DFT results

Crystal, Space group, Case, Method, Result
AgAlSi2As4, I-4, carriers: holes, "a thermal average over PBEsol's bands (fitted to HSE06's, with spin-orbit coupling)", hole conductivity effective mass (HSE06 bands) 0.603 m₀
PbHfO4, Cmmm, -, DFT-r2SCAN, volumetric mass density 9.36 g/cm3; energy above the convex hull of competing phases 30 meV atom⁻¹; energy of cohesion 5.78 eV/atom
BaNb2Te4, Pbcm, "temperature: 600, bands: hse06, carriers: holes, doping: 19", "AMSET without the carriers' screening of phonons (r2SCAN's bands fitted to HSE06's, with spin-orbit coupling)", "p-type carrier mobility at 600 K computed with AMSET 39 cm²/Vs; AMSET hole mobility along the second-best axis at 600 K 55 cm²/Vs; ratio of POP to total scattering rate for holes in the pristine crystal at T = 600 K 94 %; inverse hole lifetime due to polar phonons in the impurity-free crystal at 600 K 74.4 per ps; μh (p = 10¹⁹ cm⁻³, 600 K, AMSET) 34 cm²/Vs; hole conductivity σp from AMSET (10¹⁹ holes/cm³, 600 K) 54 S/cm"
Sr3CaB8O16, P2, (001) surface, DFT-r2SCAN, surface formation energy 0.39 J m-2